{"compound": "trigonal LiCsTeCl6", "space_group": "P312", "method": "DFT-r2SCAN", "conduction-band effective mass [mₑ]": 2.06}
{"compound": "BiInO3", "space_group": "R-3", "method": "MN15-L", "calculated bandgap [eV]": 2.21}
{"compound": "tetragonal Rh2MnTa", "space_group": "P4/mmm", "method": "DFT-r2SCAN", "remark": "doubtful: it relaxed to a cell whose proportions differ from the given one's by over 8%", "total magnetic moment per atom [Bohr magnetons per atom]": 0.98}
{"compound": "triclinic ScInAg2Se3S", "space_group": "P1", "method": "HSE12s", "calculated bandgap [eV]": 2.26}
{"compound": "monoclinic Na3Fr2Br4Cl", "space_group": "C2/m", "method": "DFT-r2SCAN", "remark": "doubtful", "hole effective mass mh* harmonically averaged over directions [mₑ]": 3.117}
{"compound": "orthorhombic NiPdSr", "space_group": "Imma", "method": "SevenNet-0 (machine-learned potential)", "bulk modulus B [GPa]": 68}
{"compound": "ZrTiO4Br4", "space_group": "C2", "method": "MACE-MPA-0+D3(BJ) (machine-learned potential)", "V/N [Å^3/atom]": 21.3}
{"compound": "trigonal InLiTe2", "space_group": "P-3m1", "method": "GW (G0W0@HSE06)", "calculated minimum direct energy gap [eV]": 1.698, "experimental value": "InLiTe2 (chalcopyrite, I-42d): band gap = 1.46 eV"}
{"compound": "cubic La2SrSe4", "space_group": "Fd-3m", "method": "MN15", "calculated bandgap [eV]": 4.30}
{"compound": "orthorhombic Sc3AsS2", "space_group": "Immm", "method": "HSEsol", "V/N [Å^3/atom]": 18.0}
{"compound": "orthorhombic Al3InN4", "space_group": "Amm2", "system": "biaxially strained by +3% in the (001) plane", "method": "PET-OMAD-S (machine-learned potential)", "mean κ_lat (T = 300 K) [W/m-K]": 64.34, "lattice thermal conductivity (κxx + κyy + κzz)/3 at 300 K with one isotope per element [W/m-K]": 64.66}
{"compound": "rhombohedral In2Sc3La2N7", "space_group": "R3m", "method": "MACE-MPA-0 (machine-learned potential)", "elastic stiffness constant C44 [GPa]": 81.15, "Hill-averaged Poisson ratio": 0.273, "longitudinal wave velocity of the polycrystalline aggregate [km s⁻¹]": 6.534, "speed of sound (shear waves, polycrystal) [km s⁻¹]": 3.650, "elastic Debye temperature θD [K]": 505.6}
{"compound": "cubic Cu4AgTi", "space_group": "F-43m", "system": "sheared by +3% between the [001] and [110] axes", "method": "DFT-r2SCAN", "remark": "without LO-TO splitting", "highest phonon wavenumber at q = 0 (without LO–TO splitting) [cm^-1]": 359}
{"compound": "tetragonal SnCaSe2", "space_group": "P4/mmm", "method": "SevenNet-l3i5 (machine-learned potential)", "remark": "without LO-TO splitting", "highest phonon wavenumber at q = 0 (without LO–TO splitting) [cm^-1]": 163}
{"compound": "Ga4NAs3", "space_group": "Amm2", "system": "on the lattice of Al4NAs3", "method": "DFT-r2SCAN", "mean NN distance [Å]": 2.199, "average distance from the Ga site to the atoms in its nearest-neighbour shell [Å]": 2.221}
{"compound": "orthorhombic SnPbF4", "space_group": "Amm2", "method": "WC", "calculated bandgap [eV]": 3.14, "experimental value": "SnPbF4 (fluorite, Fm-3m): band gap = 3.5 eV (quenched to room temperature)"}